Task: estimate the HSE06 result for Li substituting for Ag in LaYAgZn in F-43m (1 in 8).
Answer: energy of substitution 0.57 eV

Task: estimate the LDA result for a substitutional zirconium impurity at the niobium site in SrNbIr2Al in No. 119 (1 in 5) (remark: doubtful: it includes the strain energy of another functional's geometry).
Answer: energy of substitution -0.73 eV

Q: What does HSE06 give for a substitutional chlorine impurity at the selenium site in CdHg3Se4 in No. 121 (1 in 16)?
A: The energy of substitution is -0.05 eV.

Task: estimate the PBEsol result for a substitutional germanium impurity at the gallium site (10-fold site) in BaZn2Ga6 in No. 123 (1 in 24).
Answer: energy of substitution 0.27 eV

Task: estimate the PET-OMat-S (machine-learned potential) result for a substitutional germanium impurity at the indium site in LaZnIn in No. 186 (1 in 8).
Answer: energy of substitution -0.38 eV

Q: What does r²SCAN+rVV10+SOC give for a substitutional boron impurity at the antimony site (3-fold site) in stibnite Sb2S3 in No. 62 (1 in 24) (remark: doubtful: it includes the strain energy of another functional's geometry)?
A: The energy of substitution is 0.43 eV.

Task: estimate the PBEsol result for a substitutional ruthenium impurity at the niobium site (5-fold site) in Ba2Nb5O9 in No. 123 (1 in 10).
Answer: energy of substitution 3.11 eV

Q: What does PBEsol give for a substitutional barium impurity at the strontium site in Na2SrO2 in No. 164 (1 in 6)?
A: The energy of substitution is 0.43 eV.

Q: What does PBEsol+D3 give for a substitutional chlorine impurity at the sulfur site (site 1 of 2) in Cd2SSe in No. 2 (1 in 9) (remark: doubtful: it includes the strain energy of another functional's geometry)?
A: The energy of substitution is -0.88 eV.

Task: estimate the r²SCAN result for a substitutional strontium impurity at the barium site (9-fold site) in Ba5Al5P in No. 187 (1 in 15).
Answer: energy of substitution 0.21 eV

Q: What does HSE06 give for a substitutional tin impurity at the lead site in CsPbInCl6 in No. 149 (1 in 6) (remark: doubtful: it includes the strain energy of another functional's geometry)?
A: The energy of substitution is 0.68 eV.

Q: What does PBEsol+D3 give for Se substituting for O (next to 4 In) in In3AlO6 in P-6m2 (1 in 18) (remark: doubtful: it includes the strain energy of another functional's geometry)?
A: The energy of substitution is 2.71 eV.

Q: What does rev-vdW-DF2 give for a substitutional molybdenum impurity at the tungsten site in BaW4O12 in No. 229 (1 in 8) (remark: doubtful: it includes the strain energy of another functional's geometry)?
A: The energy of substitution is 0.61 eV.

Q: What does r²SCAN give for a substitutional silver impurity at the mercury site (site 2 of 2) in Hg2GeTe4 in No. 82 (1 in 10)?
A: The energy of substitution is 0.57 eV.

Q: What does r²SCAN+SOC give for a substitutional scandium impurity at the tantalum site in TaMoN in No. 129 (1 in 8)?
A: The energy of substitution is -1.74 eV.

Task: estimate the r²SCAN result for a substitutional zinc impurity at the aluminum site in MoSi2-type Au2Al in No. 139 (1 in 16).
Answer: energy of substitution 0.52 eV